Simulation summary

Calculations on Sc$_{4}$MgRu$_{3}$ [#123] with DFT (r2SCAN) yield an electrons per atom (filled shells, Sc 3d) of 1.9, a band centre from the Fermi level (filled shells, Sc 3d) of -1.85 eV, an electrons per atom (filled shells, Ru 4d) of 7.6 and a band centre from the Fermi level (filled shells, Ru 4d) of -1.88 eV.
Calculations on LiAuGa$_{2}$S$_{4}$ [#82] with r2SCAN shifted to the HSE06 gap yield a computed onset above band gap of 0.07 eV, an onset of direct absorption at 10 per μm of 3.57 eV, a direct absorption at 589 nm of 0.00 per μm and an efficiency of an ideal solar cell 0.5 μm thick by direct absorption of 10.2 %.
With hybrid DFT (HSE06), we obtain for Fr2CeAgBr6 [Fm-3m] a computed band gap of 4.56 eV.
With r2SCAN+rVV10, we obtain for K$_{2}$CdHfSe$_{4}$ [#10] an energy above hull of 17 meV/atom, a cohesive energy of 3.93 eV/atom, a density of 5.36 g/cm³ and a formation energy with spin-orbit coupling of -1.339 eV/atom.
Calculations on Sr$_{2}$BiInO$_{6}$ [#201] with DFT (r2SCAN) yield an energy of formation of -2.12 eV per atom.
Calculations on ordered Mg$_{0.75}$Zn$_{0.25}$Zr$_{3}$ [#123] with DFT (r2SCAN) (remark: metallic, and in good metals electrons carry most of the heat) yield an electronic thermal conductivity by Wiedemann Franz at 300 K of 6.5 W/(m K), a bulk over shear modulus of 1.93, a longitudinal sound speed of 4.92 km/s, a transverse sound speed of 2.72 km/s, a mean sound speed of 3.03 km/s, a Debye temperature of 322 K and a minimum lattice thermal conductivity of 0.73 W/(m K).
With DFT (r2SCAN), we obtain for Ba3PaTi2O9 [P-3m1] a plasma frequency of 1.54 eV, a rms Fermi velocity of 2.34 ×10⁵ m/s, a resistivity times mean free path of 50.5 ×10⁻¹⁶ Ω m², a lowest plasma frequency of 0.70 eV, a highest plasma frequency of 1.82 eV and a resistivity times mean free path along best axis of 36.3 ×10⁻¹⁶ Ω m².
With r2SCAN+rVV10, we obtain for Cs$_{2}$PuS$_{3}$ [#11] an energy above hull of 0.0 meV/atom, a cohesive energy of 4.11 eV/atom, a density of 5.22 g/cm³ and a formation energy with spin-orbit coupling of -1.708 eV/atom.
Calculations on La3Zn2Al9 [Immm] with DFT (r2SCAN) yield a reflectance (450 nm) of 63 %, a reflectance (550 nm) of 62 %, a reflectance (633 nm) of 62 % and a reflectance (650 nm) of 62 %.
With r2SCAN+rVV10, we obtain for Y8Bi3Sb3 [C2] a volume of 28.5 Å³ per atom.
Calculations on PbZnNiO$_{4}$ [#74] with r2SCAN+U shifted to the HSE06 gap yield a refractive index at long wavelengths of 2.17, an electronic permittivity of 4.72, a refractive index at 589 nm of 2.30, a birefringence at long wavelengths of 0.090, a birefringence at 589 nm of 0.084 and an onset of direct absorption at 1 per μm of 2.53 eV.
Calculations on CsCuC$_{2}$ [#131] with DFT (r2SCAN) yield a nearest neighbours (C–C) of 1.25 Å, a nearest neighbours (Cu–C) of 1.83 Å and a nearest neighbours (Cs–C) of 3.44 Å.